First-principles data

| Crystal | Space group | Theory | CBM effective mass [m_0] |
|---|---|---|---|
| ilmenite-type magnesium metastannate | R-3, rhombohedral | r²SCAN+rVV10 | 0.33 |